According to HSE12, a tetragonal Sc4IrBi2(100) slab in I4/mcm, tetragonal (11.0 Å film) has a density of states within about 0.2 eV of the Fermi level of 0.307 states/eV per atom.